Calculated properties

With r²SCAN+rVV10, we obtain for a top Pb atom (originally bonded to 7 F) carrying 1 I (the surface has 1 F fewer) on β-PbF2(111) (1.35 nm² cell) an atoms-in-molecules (AIM) Bader charge of Pb of 1.52 e, an outward displacement of the Pb atom of -0.16 angstrom, a minimum Pb-surface bond length of 2.41 angstrom and a number of bonds still linking the Pb atom to the surface of 6.